Simulation summary

## clean GaAs(110), surface As atom (bonded to 3 Ga, and to Hf of the adsorbate; 0.1 Å below the adsorbate-free surface's top heavy atom) beside intact adsorbed Hf(NMe2)4, surface concentration Γ = 0.74 nm⁻²
PBEsol ΔSCF on r²SCAN+rVV10 geometries results
remark: its lab check passed, but had no case like this
core-level As 3d5/2 binding-energy shift (relative to the substrate's own line): -0.33 eV

## 4H-SiC(0001), with one OH on each top Si atom, ordered monolayer of the aminosilane C15H36N2Si (O-H* + R-SiMe2(NMe2) → O-SiMe2R* + HNMe2, R = 11-aminoundecyl)
BEEF-vdW on rev-vdW-DF2 geometries results
remark: not checked against measurements; on the hexagonally stacked one of this polytype's two terraces; a small difference, which magnifies errors
reaction energy per added molecule (on going from 2.04 to 2.44 per nm², negative if favourable): 1.6 eV
reaction energy per added molecule (on going from 2.44 to 3.05 per nm², negative if favourable): -1.2 eV

## GaN, B_{Ga}–Nᵢ center, charge +3, atom: B with 3 N at 1.45 to 1.47 Å, part of the defect
HSE06 ΔSCF on r²SCAN geometries results
remark: such values missed their lab check, which had only other elements
core-level B 1s binding-energy shift (relative to B on Ga's site at charge 0): 1.05 eV

## the reactant complex of the gas-phase ligand exchange Sn(N(CH3)2)4 + BH3 → SnH(N(CH3)2)3 + BH2N(CH3)2, singlet
ωB97X-D3(BJ) results
B-N distance (bond that the reaction forms): 1.62 Å
B-N Mayer bond order (bond that the reaction forms): 0.70

## single Mg adatom on monolayer h-BN, adsorbed without reacting with the surface
DFT (PBEsol) results
remark: the same calculation in r2SCAN+rVV10 missed its lab check
binding energy against the free atom (positive if bound): 0.06 eV

## rutile GeO2 (P42/mnm) with Mo on 6.25% of the Ge sites (2.2×10²¹ cm⁻³), periodic array of neutral dopants, at the undoped r2SCAN lattice, no spin-orbit coupling
LAK on r²SCAN geometries results
remark: not checked against measurements; one dopant per cell can't show mixed charge states
number of free carriers per dopant in the host's bands: 0.00

## orthorhombic Mo₂C (#60), Pd diffusing by the vacancy mechanism, on the Mo site, paired with a V_Mo, axes a < c < b
optB86b-vdW on r²SCAN geometries results
remark: the same calculation in r2SCAN missed its lab check
activation energy of diffusion at a fixed vacancy concentration: 2.42 eV

## free-standing (1̄11) slab of monoclinic (P21/c) ZrO₂ with 6 cation layers, bare, doped with 1 La for Zr and 1 F for O per 44 Å² cell, dopants in the middle layers
LDA on r²SCAN+rVV10 geometries results
remark: not checked against measurements
solution energy (taking up hexagonal La2O3 and HF and giving off monoclinic ZrO2 and H2O): -0.178 eV per La
magnitude of the change on doping in the vacuum-level step: 0.34 eV